DFT results

At the transition-state theory on rev-vdW-DF2//r²SCAN+rVV10 (no better than guessing on published processes) level, the initial uptake of dimethylbis(methylcyclopentadienyl)hafnium with no inhibitor on amorphous Si3N4 with 4.3 NH2 and 4.3 NH per nm² versus amorphous SiO2 with 4.1 OH per nm² (precursor at 10 Pa) (remark: this method missed its lab check on sticking probabilities; first steps on ideal surfaces, not a film's selectivity; one patch of a glass that a learned potential made; the slab has a lower form; this approach missed its lab check on selectivity) shows a log10 of the uptake rate on Si3N4 over that on SiO2 (150 °C) of -9.1, a log10 of the uptake rate on Si3N4 over that on SiO2 (250 °C) of -7.5 and a log10 of the uptake rate on Si3N4 over that on SiO2 (350 °C) of -6.5.